Simulation summary

When Y2ZrO5 [Pnma] is calculated with HSE06, the computed band gap is 4.70 eV.
When CsRa2Nb3O10 [P4/mmm] is calculated with r2SCAN, the binding energy of a hydrogen-like donor is 1.96 meV, the orbital radius of a hydrogen-like donor is 32.2 Å and the static permittivity that screens a point charge is 142.5.
We ran HSE06 on triclinic LiMgSn<sub>2</sub>Ta<sub>3</sub>WO<sub>16</sub> [P1, no. 1] and found that its computed least direct gap is 4.31 eV.
When Hf2Pt2SnGe [R3m] is calculated with r2SCAN+rVV10, the computed band gap is 1.12 eV.
We ran r2SCAN on orthorhombic CaIrIn<sub>2</sub> [Pnma, no. 62] and found that its bulk modulus is 80 GPa.
We ran PBEsol on Os2GeSi2 [Pbcn] and found that its net moment is 0.00 μB per atom.
When monoclinic PbCo<sub>7</sub>F<sub>16</sub> [C2, no. 5] is calculated with r2SCAN+U, the volume is 11.6 Å³ per atom.
We ran r2SCAN on the (0001) rhombohedral InSn<sub>4</sub>Te<sub>2</sub> surface [R-3m, no. 166] and found that its work function is 4.32 eV.
We ran r2SCAN on cubic Sc<sub>2</sub>CuAu [Fm-3m, no. 225] and found that its net moment is 0.00 μB per atom.
When monoclinic SrCa<sub>3</sub>N<sub>2</sub>F<sub>2</sub> [P2/c, no. 13] is calculated with HSE06, the energy of formation is -2.01 eV per atom.
We ran r2SCAN, against HSE06's band edges on a chlorine interstitial defect in tetragonal Ba<sub>2</sub>TiO<sub>4</sub> (barium orthotitanate) [I4/mmm, no. 139] and found that its defect's donor level, below the conduction-band bottom is 1.92 eV and its defect's deepest level, from the nearer band edge is 1.37 eV.
When tetragonal TbIrP [I4<sub>1</sub>md, no. 109] is calculated with r2SCAN, the volume is 18.7 Å³ per atom.
We ran r2SCAN on the (001) surface of MoNiPd [Pmmn] (no spin) and found that its work function is 4.98 eV.
We ran r2SCAN on rhombohedral Ca<sub>3</sub>Ta<sub>4</sub>O<sub>12</sub>F<sub>2</sub> [R-3m, no. 166] and found that its net moment is 0.00 μB per atom.
When tetragonal KAlGe<sub>2</sub>P<sub>4</sub> [I-4m2, no. 119] is calculated with r2SCAN, the volume is 22.3 Å³ per atom.
When orthorhombic Rb<sub>4</sub>LiSc<sub>2</sub>CuP<sub>4</sub> [Pmm2, no. 25] is calculated with r2SCAN+rVV10, the density is 2.78 g/cm³, the energy above competing phases is 298 meV/atom and the cohesive energy is 3.23 eV/atom.